TASK predicts that an O vacancy with added NH near the interface of amorphous HfO2 on amorphous InGaZn4O7 (d_int = 0.2 Å (in a-HfO2, from interface #1)) (remark: one site in one model; shallow levels aren't counted; the passivant doesn't stay bonded at the defect; includes a wider rearrangement of the stack) has a stable charge state q at E_F = E_V (amorphous InGaZn4O7) of 3 e and a thermodynamically stable charge state for E_F at the a-InGaZn4O7 CBM of 0.00 e.